Task: estimate the HISS + one-dimensional multiphonon theory with HSE06 coupling result for the Hf–vacancy complex (Hf_In–V_O) in GaInO₄Zn [P2/m] (ordered cation arrangement, In site coordinated by 6 O (mean bond 2.19 Å), O site coordinated by 1 Ga + 3 In (mean bond 2.15 Å), magnetization 1 μB in the +2 charge state and 0 μB in the +1 charge state, metastable geometry in the +1 charge state) (remark: one charge is never the lowest (negative U); the pair isn't bound at some charges; near or past the s-wave limit, so it only shows fast capture; such values missed their lab check badly, and real capture can be far faster).
Answer: direct MPE electron capture cross section at room temperature (initial charge +2) 7.1e-12 cm²

Q: What does r²SCAN + one-dimensional multiphonon theory with HSE06 coupling give for Os on Si's site in beta-Si3N4 [P63/m] (net spin 2 μB at charge +2 and 1 μB at charge +1) (remark: the spin is unsure; one charge would lose its carrier to a band; such values missed their lab check badly, and real capture can be far faster)?
A: The direct multiphonon-emission cross section for valence-band hole capture at room temperature, q = +1 is 4.7e-24 cm².

Q: What does HSE06 + one-dimensional multiphonon theory give for a substitutional Re impurity at the Si site (Re_Si) in quartz (O₂Si) [P3₂21] (total magnetic moment 4 μB for q = -1 and 3 μB for q = -2, metastable configuration at q = -2) (remark: the spin is unsure; one vibration describes it poorly; the repulsion is overstated; depends on where the coupling is taken; such values missed their lab check badly, and real capture can be far faster)?
A: The direct MPE electron capture cross section at room temperature (initial charge -1) is 4e-22 cm², the direct MPE electron capture cross section at 450 K (initial charge -1) is 3.1e-20 cm², the electron capture coefficient Cn at room temperature by direct multiphonon capture, initial charge state -1 is 6.7e-15 cm³/s and the local Arrhenius activation energy of the electron-capture cross-section σn at about 300 K, trap charge -1 before capture is 0.32 eV.

Task: estimate the r²SCAN + one-dimensional multiphonon theory with HSE06 coupling result for a substitutional Pt impurity at the Ga site (Pt_Ga) in wurtzite GaN [P6₃mc] (M_tot = 2 μ_B at q = -1, M_tot = 1 μ_B at q = -2) (remark: the carrier changes its orbital on the way; one charge would lose its carrier to a band; such values missed their lab check badly, and real capture can be far faster).
Answer: direct MPE electron capture cross section at room temperature (initial charge -1) 5.2e-22 cm²

Task: estimate the DD-r²SCAN + one-dimensional multiphonon theory with HSE06 coupling result for interstitial W in 4H-SiC [P63mc] (net spin 0 μB at charge +2 and 1 μB at charge +1) (remark: depends on where the coupling is taken; such values missed their lab check badly, and real capture can be far faster).
Answer: direct multiphonon-emission cross section for valence-band hole capture at room temperature, q = +1 3.6e-22 cm²

Q: What does HISS + one-dimensional multiphonon theory with HSE06 coupling give for an O self-interstitial (Oᵢ) in monoclinic HfO₂ (M_tot = 1 μ_B at q = -1, M_tot = 0 μ_B at q = -2) (remark: one charge is never the lowest (negative U); the host also self-traps holes; from an extrapolated curve; other routes probably dominate; near or past the s-wave limit, so it only shows fast capture; such values missed their lab check badly, and real capture can be far faster)?
A: The direct multiphonon-emission cross section for valence-band hole capture at room temperature, q = -2 is 3.2e-16 cm².

Task: estimate the DD-r²SCAN + one-dimensional multiphonon theory with HSE06 coupling result for a substitutional Re impurity at the Si site (Re_Si) in zincblende Si₀.₅Ge₀.₅ (ordered compound, not a random alloy, M_tot(q = +1) = 2 μB, M_tot(q = 0) = 1 μB) (remark: other routes probably dominate; depends on where the coupling is taken; such values missed their lab check badly, and real capture can be far faster).
Answer: direct multiphonon-emission cross section for valence-band hole capture at room temperature, q = 0 5.3e-20 cm²

Task: estimate the r²SCAN + one-dimensional multiphonon theory with HSE06 coupling result for Li on Ga's site in beta-Ga2O3 [C2/m] (on the Ga site with 4 O neighbours at a mean 1.84 Å, net spin 2 μB at charge 0 and 1 μB at charge -1) (remark: the carrier changes its orbital on the way; the host also self-traps holes; from an extrapolated curve; near or past the s-wave limit, so it only shows fast capture; such values missed their lab check badly, and real capture can be far faster).
Answer: direct multiphonon-emission cross section for valence-band hole capture at room temperature, q = -1 1.1e-13 cm²

Task: estimate the HISS + one-dimensional multiphonon theory with HSE06 coupling result for Os on Al's site in alpha-Al2O3 [R-3c] (net spin 2 μB at charge +3 and 3 μB at charge +2) (remark: the repulsion is overstated; such values missed their lab check badly, and real capture can be far faster).
Answer: direct multiphonon-emission cross section for valence-band hole capture at room temperature, q = +2 2.1e-22 cm²

Q: What does HISS + one-dimensional multiphonon theory with HSE06 coupling give for the vacancy–Li complex (V_Si–Liᵢ) in diamond cubic Si [Fd3̄m] (M_tot = 3 μ_B at q = 0, M_tot = 2 μ_B at q = -1) (remark: the spin is unsure; from an extrapolated curve; such values missed their lab check badly, and real capture can be far faster)?
A: The direct MPE electron capture cross section at room temperature (initial charge 0) is 1.8e-16 cm².

Q: What does DD-r²SCAN + one-dimensional multiphonon theory with HSE06 coupling give for a substitutional Sn impurity at the Si site (Sn_Si) in sinoite (N₂OSi₂) (M_tot = 1 μ_B at q = -1, M_tot = 0 μ_B at q = -2) (remark: one charge is never the lowest (negative U); one vibration describes it poorly; such values missed their lab check badly, and real capture can be far faster)?
A: The direct MPE electron capture cross section at room temperature (initial charge -1) is 3.5e-19 cm².

Q: What does r²SCAN + one-dimensional multiphonon theory with HSE06 coupling give for a substitutional Os impurity (Os_Ge) in alpha-Ge (M_tot = 0 μ_B at q = 0, M_tot = 1 μ_B at q = -1) (remark: one charge would lose its carrier to a band; depends on the cell's size; such values missed their lab check badly, and real capture can be far faster)?
A: The direct MPE electron capture cross section at room temperature (initial charge 0) is 2.2e-17 cm².